Task: estimate the HSE06 result for interstitial H near the interface of Al2O3 on As-terminated In0.5Ga0.5As(001) (5.0 Å into the amorphous Al2O3 from interface 1, the upper As-terminated (001) face of In0.5Ga0.5As against Al2O3, bonded to 1 O at charge +1, bonded to 2 Al at charge -1) (remark: one site in one model; shallow levels aren't counted; its depth differs with its charge).
Answer: sole stable charge state within the In0.5Ga0.5As band gap -1 e